TiZrHf$_{2}$Te$_{8}$, isolated sheet by hybrid DFT (HSE06) -> work function φ 4.80 eV
ScZr5N6 (C2/m), (010) surface, 14.5 Å film by DFT (r2SCAN) -> work function φ 2.55 eV
elemental phosphorus, substitutional oxygen impurity (O$_{\mathrm{P}}$) in a sheet, 1 in 48 by DFT (r2SCAN) (remark: doubtful) -> work function φ 4.89 eV
Sn$_{4}$Rh (I4$_{1}$/acd, #142), (001) face, 5.8 Å film by WC -> work function φ 4.07 eV
GaIrYLa (Amm2, #38), (010) face, 6.2 Å film by BEEF-vdW -> work function φ 3.28 eV
In$_{4}$ZnCa$_{5}$, (110)-oriented film, about 8 Å thick, with Tl for the outermost In by DFT-PBEsol -> work function φ 3.42 eV
NbZr$_{3}$HfN$_{5}$ (I4mm, #107), (110) face, 6.8 Å film by DFT-PBEsol -> work function φ 2.44 eV
AlIn$_{2}$Sb$_{3}$ (Pmmn, #59), (100) face, 7.5 Å film by DFT (r2SCAN) (remark: doubtful) -> work function φ 4.16 eV
Pd$_{3}$Co$_{3}$Fe (Imm2, #44), (100) face, 5.3 Å film by DFT-PBEsol -> work function φ 4.49 eV
GaCoMo (I4mm, #107), (110) face, 13.7 Å film by DFT-PBEsol -> work function φ 4.46 eV
Y$_{5}$GeTe$_{4}$ (I4/m, #87), (001) face, 9.0 Å film by DFT-PBEsol -> work function φ 3.10 eV
Ga$_{2}$ZnBa$_{8}$ (C2/m, #12), (110) face, 11.0 Å film by DFT (r2SCAN) -> work function φ 2.24 eV
FePt2Ni (I-4m2), (100) surface, 5.6 Å film by r²SCAN+rVV10 -> work function φ 5.00 eV
PtIr$_{3}$ (R$\bar{3}$m, #166), (11$\bar{2}$0) face, 4.1 Å film by r²SCAN+rVV10 -> work function φ 4.97 eV
Cu$_{2}$Ti$_{3}$ (I4/mmm, #139), (101) face, 12.0 Å film by hybrid DFT (HSE06) -> work function φ 3.61 eV
VTi$_{4}$Ge$_{3}$ (I4/mcm, #140), (101) face, 4.4 Å film by DFT (r2SCAN) -> work function φ 3.93 eV